Computed values

At the DFT-PBEsol level, AlGa3PBi2Sb (Cm) shows an energy of mixing ΔE_mix (reference states: Ga4PBi2Sb and Al4PBi2Sb, both in space group I-42m) of 3.179 meV/atom.